[HSE06 hybrid DFT] Ba₂TiPoO₆ (#148): calculated minimum direct energy gap = 3.35 eV, density = 7.12 g cm⁻³, E_compound − E_competing phases = 29 meV/atom
[r2SCAN meta-GGA] calcium ruthenium phosphide CaRu₂P₂ (#139): smallest unscreened plasma frequency for any polarisation direction = 3.85 eV, ħω_p (largest principal component) = 4.84 eV, Fermi velocity (RMS average) = 6.63 10⁵ m/s, resistivity–mean free path product = 18.6 10⁻¹⁶ Ω m², ρλ figure of merit along the optimum axis = 14.4 10⁻¹⁶ Ω m², resistivity times electron mean free path along the axis where the product is largest = 21.8 10⁻¹⁶ Ω m²
[HSE06 hybrid DFT] W₄P₄Se₅S₆ (#143): calculated minimum direct energy gap = 2.21 eV
[DD-RSH-CAM with spin-orbit coupling] copper indium chloride CuInCl₄ (#82): calculated band-gap energy = 5.0 eV
[r2SCAN with independent particles and HSE06's gap, where absorption reaches 1 per μm] Nb2Sb3O8(BO3) (P-1) (remark: by direct transitions alone, 0.20 eV above the indirect gap): absorption onset (α = 1 μm⁻¹) = 3.68 eV
[r2SCAN meta-GGA] lutetium iridium beryllium boride LuIr₂BeB (#129): V/N = 14 Å³ per atom
[PBEsol, fully quasi-harmonic] calcium niobium nitride CaNbN₂ (#166): mean linear thermal expansion coefficient at 300 K (full QHA, PBEsol) = 11.4 ×10⁻⁶ K⁻¹
[r2SCAN meta-GGA] cesium uranium oxide Cs₂U₂O₇ (#12): enthalpy of formation = -3.0 eV atom⁻¹; vs experiment: formation enthalpy = -3225.5 kJ/mol (single crystal, 298.15 K, recalculated with revised auxiliary data, solution calorimetry)
[r2SCAN+rVV10] sodium thorium nitride NaTh₂N₃ (#71): V/N = 17 Å³ per atom
[r2SCAN+rVV10] barium chloride BaCl₃ (#194): enthalpy of formation = -2.1 eV atom⁻¹
[r2SCAN meta-GGA] strontium sulfide SrS₂ (#140), temperature: 300, carriers: holes, doping: 19: μh (AMSET, 300 K, second-best axis) = 38 cm²/Vs, fraction of hole scattering due to polar phonons in the pure crystal at 300 K = 98 %, AMSET-calculated mobility at 300 K for a hole concentration of 10¹⁹ cm⁻³ = 41 cm²/Vs, AMSET electrical conductivity at 300 K for a hole concentration of 10¹⁹ cm⁻³ = 65 S/cm, maximum p-type thermoelectric figure of merit at 300 K (assumed κL) = 0.15, deformation potential E_def of the valence band = 2.5 eV
[r2SCAN+rVV10] RbIn₄IBr₄ (#75): magnetic moment = 0.0 μB per atom